DFT results

| Compound | Symmetry | Theory | Result |
|---|---|---|---|
| monoclinic Na2MgSnS4 | P2/m | HSE06 hybrid DFT | strongest Raman line above 50 cm⁻¹ in HSE06 314 cm⁻¹; scattering efficiency of the strongest Raman line above 50 cm⁻¹ in HSE06 1158.9 10⁻⁹ per cm and steradian; scattering efficiency of all the Raman lines above 50 cm⁻¹, longitudinal ones aside, in HSE06 1400.2 10⁻⁹ per cm and steradian; share of the strongest Raman line in the spectrum's area, in HSE06 83 %; highest vibration at Γ, without the longitudinal shift, in HSE06 332 cm⁻¹ |
| rhombohedral Mn4Fe3Al | R-3m | r2SCAN meta-GGA | volume 12.7 Å³/atom |